At the r²SCAN level, CsV$_3$O$_6$(SeO$_3$)$_2$ (P6$_3$, hexagonal) shows a theoretical energy band gap of 2.8 eV. According to r2SCAN+D4, AlOBr (Pmmn) has a theoretical energy band gap of 5.0 eV. According to HSE06, Ba(OH)F (Pmn2$_1$, orthorhombic) has a theoretical energy band gap of 6.1 eV. According to HSE06, Cd$_2$AsI (I-42d, tetragonal) has a theoretical energy band gap of 1.5 eV. At the HSE06 level, NaLi$_2$VO$_4$ (Pmn2$_1$, orthorhombic) shows a theoretical energy band gap of 5.7 eV. According to HSE06, TlSb$_2$O$_3$I (R3, rhombohedral) has a theoretical energy band gap of 3.0 eV. According to DD-r2SCANH with spin-orbit coupling, Tl$_3$MoO$_3$F$_3$ (R3, rhombohedral) has a theoretical energy band gap of 4.8 eV. At the HSE06 level, Ca5P8 (C2/m) shows a theoretical energy band gap of 1.9 eV. At the r²SCAN level, Rb$_5$BrF$_4$ (R-3m, rhombohedral) shows a theoretical energy band gap of 4.3 eV. According to HSE06, LiAgF$_4$ (C2/m, monoclinic) has a theoretical energy band gap of 2.9 eV. At the HSE06 level, Sn3IrPO4 (R3) shows a theoretical energy band gap of 1.9 eV. At the HSE06 level, ThZr(CN$_2$)N$_2$ (P3m1, trigonal) shows a theoretical energy band gap of 3.0 eV.